Q: What does RPBE//r2SCAN+rVV10 give for the removal of one surface atom as GeBr2(g) on Ge(110), with one H on each top Ge atom, after replacing 2.2 H per nm² by Br (1.36 nm² cell) (remark: not checked against measurements; an upper bound)?
A: The lowest removal energy found among the sites, with any ligands supplied by the surface is 2.28 eV.